compound  symmetry  system  method  remark  result
tetragonal Ga<sub>2</sub>CdHf  P4/mmm  -  DFT (PBEsol)  -  average volume per atom 17.6 Å^3/atom
tetragonal Fe<sub>3</sub>B (triiron boride)  I-42m  -1.5% (001) biaxial strain  HISS  -  computed E<sub>gap</sub> 0.00 eV
C5H3Cl2HgI2As  C2/c  -  DFT-LDA  -  orientationally averaged effective hole mass (harmonic average) 0.661 m_0
tetragonal AuAg<sub>3</sub>La<sub>4</sub>  P4/mmm  at a pressure of 2 GPa  MACE-MPA-0 (machine-learned potential)  -  average volume per atom 26.9 Å^3/atom
triclinic PdTe<sub>6</sub>Br<sub>2</sub>  P-1  -  r²SCAN+rVV10  -  DOS within ~0.2 eV of E<sub>F</sub> 0.224 states/eV per atom
trigonal TaSiGe  P3<sub>1</sub>12  -  DFT (PBEsol)  -  heat of formation -0.43 eV per atom
orthorhombic Cu<sub>2</sub>Fe  Fmmm  -0.75% (001) biaxial strain  GAM  not the ground state  net spin moment 0.00 Bohr magnetons per atom
rhombohedral Al<sub>3</sub>Ga<sub>5</sub>N<sub>4</sub>As<sub>4</sub>  R3m  -  r2SCAN meta-GGA  -  a-axis length 3.584 Å; c 71.27 Å; mass density 4.933 g cm⁻³; average nearest-neighbor distance 2.114 Å